First-principles data

1. (11-21)-oriented Ga2ZnSc3 surface [#164]: r²SCAN specific surface energy 1.46 J/m²
2. Mg2AgIn8 [P4/mmm], (112) surface: r²SCAN specific surface energy 0.44 J/m²
3. AlTeI [P21/c], (100) surface: r²SCAN specific surface energy 0.03 J/m²
4. (100)-oriented VNbO5 surface [#62]: r²SCAN specific surface energy 0.47 J/m²
5. (100)-oriented Rb2ThAs2O8 surface [#14]: r2SCAN+rVV10 specific surface energy 0.62 J/m²
6. (001)-oriented Ga2AgTb surface [#62]: r²SCAN specific surface energy 1.30 J/m²
7. (100)-oriented NaCl-type BaTe surface: r²SCAN specific surface energy 0.29 J/m²
8. (001)-oriented InRh2Si surface [#59]: r²SCAN specific surface energy 1.27 J/m²
9. Zr2Al3 [Fdd2], (110) surface: r²SCAN specific surface energy 1.95 J/m²
10. (10-2)-oriented FeLi3Si2O7 surface [#4]: r²SCAN specific surface energy 0.78 J/m²
11. (041)-oriented In2PtBa surface [#63]: r²SCAN specific surface energy 0.71 J/m²
12. Cu2MnSiSe4 [Pmn21], (010) surface: r²SCAN specific surface energy 0.20 J/m²